Computed values

Within r²SCAN+rVV10 with HSE06 band edges, a hexagonal Zr (0001)/trigonal Ge2As2Te5 (0001) Schottky contact (remark: this method failed a lab check: a barrier's change between two metals on one substrate) is found to have an n-type SBH of -0.06 eV and a p-type SBH of 0.51 eV.